Calculated properties

| compound | symmetry | method | result |
|---|---|---|---|
| SmCrO4 | I4122 | r²SCAN+U | average volume of samarium atoms by Bader partitioning 14.7 Å³; average volume of chromium atoms by Bader partitioning 7.7 Å³; average volume of oxygen atoms by Bader partitioning 15.2 Å³ |
| As2 K2 Zr1 | Ibam, no. 72 | r²SCAN+rVV10 | splitting of the top two valence bands 0.52 eV |
| BaSr3Zn | C2/m | DFT (r2SCAN) | number of electrons in occupied 5p states per Ba atom 6.0; centroid of the occupied Ba 5p PDOS (E_F = 0) -14.53 eV; number of electrons in occupied 3d states per Zn atom 10; centroid of the occupied Zn 3d PDOS (E_F = 0) -7.22 eV |
| Co1 Mg3 Rh2 Sn3 | P-62m, no. 189 | DFT (r2SCAN) | density of states at the Fermi level with spin-orbit coupling 0.43 per eV per atom |
| Bi2 Ca1 Pd9 | P4/mmm, no. 123 | DFT (r2SCAN) | Ca 3d PDOS at E_F (states/eV/Ca atom) 0.075; Pd 4d PDOS at E_F (states/eV/Pd atom) 0.18; Bi 6s PDOS at E_F (states/eV/Bi atom) 0.033; Bi 6p PDOS at E_F (states/eV/Bi atom) 0.34 |
| Fe1 Sc1 Zn1 | Imma, no. 74 | DFT (r2SCAN) | fractional change in magnetic moment per fractional change in volume 1.09; bulk modulus 95.5 GPa |
| Ni3 Rh8 | C2/m, no. 12 | DFT (r2SCAN) | number of electrons in occupied 3d states per Ni atom 8.7; centroid of the occupied Ni 3d PDOS (E_F = 0) -2.21 eV; number of electrons in occupied 4d states per Rh atom 8.2; centroid of the occupied Rh 4d PDOS (E_F = 0) -3.09 eV |
| CrSnF4 | C2/c | r²SCAN+U | magnitude of the spin contribution to the chromium magnetic moment in the presence of SOC 3.13 Bohr magnetons; total spin magnetic moment with spin-orbit coupling 4.00 μB per formula unit |
| Ag3 Sn1 | I4/mmm, no. 139 | DFT (r2SCAN) | Ag 4d PDOS at E_F (states/eV/Ag atom) 0.057; Sn 5s PDOS at E_F (states/eV/Sn atom) 0.090; Sn 5p PDOS at E_F (states/eV/Sn atom) 0.64 |
| F6 Rb1 Sr1 Zn1 | Imma, no. 74 | DFT (r2SCAN) | electron effective mass for density of states calculations 14 m₀; effective DOS N_c (T = 300 K) 1.4e+21 cm⁻³; effective mass of holes 3.1 m₀; hole density-of-states effective mass 4.2 m₀; effective valence band density of states (300 K) 2.1e+20 cm⁻³; energy separation to the next valence band of the same spin 0.12 eV |
| Cs6AuH4 | Cmcm | r²SCAN+rVV10 | formation energy per atom -0.24 eV atom⁻¹ |
| Zr3Fe7Co2 | R-3m | DFT (r2SCAN) | Zr 4d PDOS at E_F (states/eV/Zr atom) 0.60; Fe 3d PDOS at E_F (states/eV/Fe atom) 0.54; Co 3d PDOS at E_F (states/eV/Co atom) 1.11 |
| Ac3 Cs4 Nd1 S8 | R-3m, no. 166 | r²SCAN+rVV10 | basal-plane hole effective mass 1.8 m₀; m*_h,∥c 2.4 m₀ |
| Ra3Sc4O9 | R-3m | DFT (r2SCAN) | splitting of the top two valence bands 0.00 eV |
| As2 Sc7 Te2 | Imm2, no. 44 | DFT (r2SCAN) | formation energy per atom -1.07 eV atom⁻¹ |
| Ba2Zn3In4Al | P-4m2 | DFT (r2SCAN) | ρλ product along the least favorable axis 37.2 ×10⁻¹⁶ Ω m² |